First-principles data

[DFT (r2SCAN)] InAl2NAs2 [Imm2], -0.75% isotropic strain within the (100) plane: lowest optical phonon frequency at Γ (imaginary shown as negative) = 103.7 cm^-1
[DFT (r2SCAN)] tetragonal KN3, -3% [100] uniaxial strain: lowest optical phonon frequency at Γ (imaginary shown as negative) = 104.0 cm^-1, one-third of the trace of the high-frequency dielectric tensor = 2.497, polarization-averaged long-wavelength refractive index = 1.580; vs lab value: unstrained KN3 (I4/mcm): electronic permittivity = 2.3
[DFT (r2SCAN)] Mg2GeSe4 [Fd-3m], P = 4.5 GPa: lowest optical phonon frequency at Γ (imaginary shown as negative) = 61.76 cm^-1
[DFT (PBEsol)] KTlS3 [Cmc21], +1.12% shear strain between [001] and [010]: lowest optical phonon frequency at Γ (imaginary shown as negative) = 19.31 cm^-1
[DFT (PBEsol)] ZrAsSe [Immm]: lowest optical phonon frequency at Γ (imaginary shown as negative) = 105.1 cm^-1
[MACE-MPA-0 (machine-learned potential)] SrIr3B2 [P6/mmm]: lowest optical phonon frequency at Γ (imaginary shown as negative) = 84.66 cm^-1
[DFT (r2SCAN)] Pb2SnSSe2 [P-3m1]: lowest optical phonon frequency at Γ (imaginary shown as negative) = -25.74 cm^-1
[DFT (PBEsol)] MgPtCu4 [F-43m]: lowest optical phonon frequency at Γ (imaginary shown as negative) = 78.97 cm^-1, total EPC strength λ = 0.252, electron mean free path at 300 K = 10.84 nm
[PET-OMAD-S (machine-learned potential)] Y3PdAg2 [P-3m1]: lowest optical phonon frequency at Γ (imaginary shown as negative) = 59.50 cm^-1
[DFT (r2SCAN)] Pt2Al [I4/mmm]: lowest optical phonon frequency at Γ (imaginary shown as negative) = 66.92 cm^-1, ρ_ph(300 K) in the ab plane = 4.390 micro-ohm cm, c-axis electron-phonon resistivity at 300 K = 6.443 micro-ohm cm, total EPC strength λ = 0.265, electron mean free path at 300 K = 19.40 nm
[DFT (PBEsol)] ZrGa2Al3 [P-4m2]: lowest optical phonon frequency at Γ (imaginary shown as negative) = 88.30 cm^-1
[GFN1-xTB (tight binding)] wurtzite InP [P63mc], -2.4% uniaxial strain along [11-20], other dimensions held: lowest optical phonon frequency at Γ (imaginary shown as negative) = 41.97 cm^-1
[DFT (r2SCAN)] wurtzite AlN: lowest optical phonon frequency at Γ (imaginary shown as negative) = 249.8 cm^-1, directionally averaged lattice thermal conductivity κ_L at 300 K = 336.1 W m⁻¹ K⁻¹, κ_L (⊥ c, 300 K) = 349.1 W m⁻¹ K⁻¹, lattice thermal conductivity in the c direction at 300 K = 310.2 W m⁻¹ K⁻¹, mean phonon thermal conductivity κ_ph at 300 K, excluding phonon-isotope scattering = 336.5 W m⁻¹ K⁻¹; vs lab value: thermal conductivity = 260 W/(m K) (ceramic, >99.8% purity), thermal conductivity = 285 W/(m K) (hexagonal), thermal conductivity = 170 W/(m K) (packaging ceramic)
[HSE06+D3] GaCl2Br [C2/m]: lowest optical phonon frequency at Γ (imaginary shown as negative) = 30.60 cm^-1
[DFT (PBEsol)] Cd2ZnSSe2 [P3m1]: lowest optical phonon frequency at Γ (imaginary shown as negative) = 31.78 cm^-1
[HISS] KMgCuS2 [P2/c], P = 4.5 GPa: lowest optical phonon frequency at Γ (imaginary shown as negative) = 46.95 cm^-1
[DFT (PBEsol)] La4N2S3 [C2/c], -1.5% uniaxial strain along [010]: lowest optical phonon frequency at Γ (imaginary shown as negative) = 69.26 cm^-1, one-third of the trace of the high-frequency dielectric tensor = 7.309, polarization-averaged long-wavelength refractive index = 2.704
[DFT (r2SCAN)] CaMg2Pd3 [P4/mmm], in the CaMg2Ag3 lattice: lowest optical phonon frequency at Γ (imaginary shown as negative) = 56.85 cm^-1
[DFT (PBEsol)] GaAl2P2As [P3m1]: lowest optical phonon frequency at Γ (imaginary shown as negative) = 66.49 cm^-1, directionally averaged lattice thermal conductivity κ_L at 300 K = 38.28 W m⁻¹ K⁻¹, κ_L (⊥ c, 300 K) = 42.60 W m⁻¹ K⁻¹, lattice thermal conductivity in the c direction at 300 K = 29.66 W m⁻¹ K⁻¹, mean phonon thermal conductivity κ_ph at 300 K, excluding phonon-isotope scattering = 38.81 W m⁻¹ K⁻¹
[PET-MAD-S 1.6 (machine-learned potential)] ZrNbMoP3 [R3], in the TaNbMoP3 lattice: lowest optical phonon frequency at Γ (imaginary shown as negative) = 182.6 cm^-1
[r2SCAN+D3(BJ)-ATM] moganite (SiO2) [C2/c], +1.5% isotropic strain within the (010) plane: lowest optical phonon frequency at Γ (imaginary shown as negative) = 63.20 cm^-1, one-third of the trace of the high-frequency dielectric tensor = 2.375, polarization-averaged long-wavelength refractive index = 1.541; vs lab value: unstrained SiO2 (amorphous): electronic permittivity = 2.1; unstrained SiO2 (amorphous, fused silica): refractive index = 1.459 (fiber)
[PBEsol+D3(BJ)] CaAl2S4 [R-3m]: lowest optical phonon frequency at Γ (imaginary shown as negative) = 54.41 cm^-1
[PET-OMAD-S (machine-learned potential)] Zr5Zn [P-62m]: lowest optical phonon frequency at Γ (imaginary shown as negative) = 82.76 cm^-1
[SevenNet-l3i5 (machine-learned potential)] La2OSeF2 [R-3m]: lowest optical phonon frequency at Γ (imaginary shown as negative) = 47.93 cm^-1